Zn-doped rock-salt MgO (1 Zn replacing Mg in 16 formula units), cell relaxed at zero pressure by DFT (PBEsol) (remark: not checked against measurements) → ΔE vs. 0.937 rocksalt MgO + 0.063 wurtzite ZnO 11.1 meV per formula unit